Compound; Symmetry; Case; Functional; Remark; Result
an extra Ru atom in amorphous La2Hf2O7; -; charge +1, mean over cells' lowest sites; r²SCAN; "this method missed its lab check; a learned potential made the glass"; separation of the ruthenium atom from its closest neighbor 2.01 angstrom
Zr; P63/mmc; Ru substituting for Zr at the I2 intrinsic stacking fault on (0001); r²SCAN; -; "d_min(Ru–X) at the site nearest the fault plane, X = any neighboring atom 2.656 angstrom; shortest bond length of Ru in the bulk-like region away from the fault 2.634 angstrom; ΔV_rel at a site remote from the fault plane -10.1 Å^3"